When magnesium incorporated on the zinc sublattice complexed with a zinc vacancy defect in ZnO (zinc monoxide) (charge 0, spin 1, about C1 symmetry, nucleus: Zn with 4 O at 1.94 to 2.01 Å, 5.31 Å from the atom with the most spin) is calculated with HSE06 hybrid DFT (remark: the isotropic part lacks core polarization), the isotropic part of the zinc-67 hyperfine coupling is -8.86 MHz and the axial hyperfine parameter b(⁶⁷Zn) (where A∥ = a + 2b) is -0.81 MHz.